Hf2TlC [P63/mmc], (0001) surface, ending in Hf over C and, on the other side, ending in Tl over Hf / r2SCAN / mean surface energy: 1.80 J/m² / mean tensile surface stress averaged over directions: 3.0 N/m
CoGa$_{3}$ [P4$_{2}$/mnm, #136], (111) slab, terminated by 2 Ga, with Co beneath and, on the other side, Ga-terminated, with 2 Ga beneath / r2SCAN / mean surface energy: 1.06 J/m² / mean tensile surface stress averaged over directions: 1.9 N/m
NaPt$_{3}$B [P6/mmm, #191], (10$\bar{1}$1) slab, Na-terminated, with 3 Pt beneath and, on the other side, terminated by 3 Pt, with B beneath / r2SCAN / mean surface energy: 1.66 J/m² / mean tensile surface stress averaged over directions: 1.6 N/m
strontium zirconate [Pnma, #62], (010) slab, O-terminated, with Zr beneath and, on the other side, SrO-terminated, with O beneath / r2SCAN / mean surface energy: 1.25 J/m² / filled surface states above valence top: 0.89 eV / mean tensile surface stress averaged over directions: 0.8 N/m
AgRu$_{2}$(P$_{2}$O$_{7}$)$_{2}$ [P$\bar{1}$, #2], (010) slab, PO-terminated, with a half-occupied layer of O and O beneath and, on the other side, terminated by a half-occupied layer of O, with O, P, 2 O, Ru, 2 O, P, O, PO, 2 O and O beneath / r2SCAN / mean surface energy: 1.26 J/m² / mean tensile surface stress averaged over directions: -0.3 N/m
ZrVSi [P4/nmm, #129], (101) slab, Zr-terminated, with Zr beneath and, on the other side, V-terminated, with 2 Si beneath / r2SCAN / mean surface energy: 2.68 J/m² / mean tensile surface stress averaged over directions: 1.0 N/m
inverse perovskite Ti$_{3}$InN, (110) slab, TiInN-terminated, with 2 Ti beneath and, on the other side, terminated by 2 Ti, with TiInN beneath / r2SCAN / mean surface energy: 2.04 J/m² / mean tensile surface stress averaged over directions: 1.2 N/m
Sc$_{4}$TiN$_{5}$ [I4/mmm, #139], (101) slab, N-terminated, with Ti beneath and, on the other side, Sc-terminated, with N, Sc, N, Sc, N and Sc beneath / r2SCAN / mean surface energy: 3.04 J/m² / mean tensile surface stress averaged over directions: -0.3 N/m
HfV2 [I4122], (101) surface, ending in 3 V over Hf and, on the other side, ending in Hf over V / r2SCAN / mean surface energy: 2.14 J/m² / mean tensile surface stress averaged over directions: -0.1 N/m
DyCuPb [P6$_{3}$mc, #186], (10$\bar{1}$2) slab, terminated by a half-occupied layer of Cu, with Pb beneath / r2SCAN / mean surface energy: 1.16 J/m² / mean tensile surface stress averaged over directions: 0.8 N/m
(010) triclinic AlTiW2O8 surface [P-1, No. 2], 2 O termination above AlTiO2 / r2SCAN+U / mean surface energy: 1.28 J/m² / filled surface states above valence top: 0.75 eV / mean tensile surface stress averaged over directions: 1.0 N/m
Y$_{4}$Si$_{3}$ [I$\bar{4}$3d, #220], (100) slab, terminated by a half-occupied layer of Y, with Si beneath and, on the other side, terminated by a half-occupied layer of Y, with 2 Si beneath / r2SCAN / mean surface energy: 1.29 J/m² / mean tensile surface stress averaged over directions: 0.6 N/m
BaZnMnF6 [P312], (10-11) surface, ending in F over F and Zn and, on the other side, ending in F over F and Mn / r2SCAN+U / mean surface energy: 0.44 J/m² / filled surface states above valence top: 0.33 eV / mean tensile surface stress averaged over directions: 0.6 N/m
EuPtAs [I41md], (101) surface, ending in Eu over Pt and, on the other side, ending in Eu over As / r2SCAN / mean surface energy: 1.06 J/m² / mean tensile surface stress averaged over directions: 0.7 N/m
AgCuIn$_{2}$Se$_{4}$ [I$\bar{4}$, #82], (001) slab, terminated by a half-occupied layer of CuIn, with 2 Se beneath / r2SCAN+rVV10 / mean surface energy: 0.70 J/m² / mean tensile surface stress averaged over directions: 0.6 N/m
(01-12) rhombohedral Cu3MgFe2O8 surface [R-3m, No. 166], half a layer of Fe termination above CuMgO4 and, on the other side, half a layer of Fe termination above Cu2O4 / r2SCAN / mean surface energy: 1.26 J/m² / mean tensile surface stress averaged over directions: 2.7 N/m
Y2Sc4Al3C3 [C2/c], (20-1) surface, ending in Sc over C and Sc and, on the other side, ending in Sc over C and Y / r2SCAN / mean surface energy: 1.53 J/m² / mean tensile surface stress averaged over directions: 0.5 N/m
LaCrAsO [P4/nmm, #129], (001) slab, As-terminated, with 2 Cr beneath and, on the other side, La-terminated, with 2 O beneath / r2SCAN / mean surface energy: 1.24 J/m² / mean tensile surface stress averaged over directions: -1.8 N/m
LiMgPdSn-type CrFeCoGa, (100) slab, terminated by a half-occupied layer of FeCo, with CrGa beneath / r2SCAN / mean surface energy: 2.45 J/m² / mean tensile surface stress averaged over directions: 1.4 N/m
K2Hg3Ge2S8 [C2], (11-1) surface, ending in half a plane of K over S and, on the other side, ending in half a plane of K over K and S / r2SCAN+rVV10 / mean surface energy: 0.38 J/m² / mean tensile surface stress averaged over directions: 0.2 N/m
Ag2BiS3 [P-1], (-121) surface, ending in 2 S (out of 3 S) over Ag4Bi2 and, on the other side, ending in S (out of 3 S) over 3 S / r2SCAN / mean surface energy: 0.31 J/m² / mean tensile surface stress averaged over directions: 0.3 N/m
TiMnPd$_{6}$ [P4/mmm, #123], (001) slab, terminated by 2 Pd, with TiPd beneath and, on the other side, MnPd-terminated, with 2 Pd beneath / r2SCAN / mean surface energy: 1.61 J/m² / mean tensile surface stress averaged over directions: 1.5 N/m
Zr$_{4}$NbC$_{5}$ [I4/mmm, #139], (101) slab, terminated by a half-occupied layer of Zr, with C, Zr, C, Zr, C and Nb beneath and, on the other side, terminated by a half-occupied layer of Zr, with C, Zr, C and Nb beneath / r2SCAN / mean surface energy: 3.39 J/m² / mean tensile surface stress averaged over directions: 0.5 N/m
YMnRuGe$_{2}$ [I$\bar{4}$m2, #119], (101) slab, Mn-terminated, with Ge beneath and, on the other side, Y-terminated, with Ru beneath / r2SCAN / mean surface energy: 1.73 J/m² / mean tensile surface stress averaged over directions: 0.5 N/m
NbBe$_{2}$ [Fd$\bar{3}$m, #227], (100) slab, terminated by 2 Be, with Nb beneath and, on the other side, Nb-terminated, with 2 Be beneath / r2SCAN / mean surface energy: 2.70 J/m² / mean tensile surface stress averaged over directions: 2.3 N/m
VMnFeSi [F$\bar{4}$3m, #216], (100) slab, VSi-terminated, with MnFe beneath and, on the other side, MnFe-terminated, with VSi beneath / r2SCAN / mean surface energy: 3.92 J/m² / mean tensile surface stress averaged over directions: 4.4 N/m
chalcopyrite copper indium diselenide [I$\bar{4}$2d, #122], (101) slab, Cu-terminated, with Se beneath and, on the other side, Se-terminated, with In beneath / r2SCAN / mean surface energy: 0.44 J/m² / mean tensile surface stress averaged over directions: 0.1 N/m
La$_{4}$RuAu$_{3}$ [Pm, #6], (001) slab, La-terminated, with Au beneath / r2SCAN / mean surface energy: 0.97 J/m² / mean tensile surface stress averaged over directions: 1.1 N/m
Co$_{3}$InSnS$_{2}$ [R$\bar{3}$m, #166], (0001) slab, In-terminated, with S beneath and, on the other side, S-terminated, with Co$_{3}$Sn beneath / r2SCAN / mean surface energy: 0.98 J/m² / mean tensile surface stress averaged over directions: 0.9 N/m
AuBe$_{12}$ [I4/mmm, #139], (110) slab, terminated by 2 Be, with 2 Be and 2 Be beneath and, on the other side, terminated by 2 Be, with 2 Be and AuBe$_{2}$ beneath / r2SCAN / mean surface energy: 1.56 J/m² / mean tensile surface stress averaged over directions: 3.4 N/m
Nb$_{6}$RuPd [Pm$\bar{3}$, #200], (100) slab, terminated by a half-occupied layer of Nb, with Nb$_{2}$Ru beneath and, on the other side, terminated by a half-occupied layer of Nb, with Nb$_{2}$Pd beneath / r2SCAN / mean surface energy: 2.62 J/m² / mean tensile surface stress averaged over directions: 2.7 N/m
Ca$_{3}$NiMnO$_{6}$ [R$\bar{3}$c, #167], (10$\bar{1}$1) slab, Ca-terminated, with O beneath and, on the other side, O-terminated, with CaNi beneath / r2SCAN+U / mean surface energy: 1.36 J/m² / filled surface states above valence top: 0.47 eV / empty surface states below conduction bottom: 0.61 eV / mean tensile surface stress averaged over directions: 0.6 N/m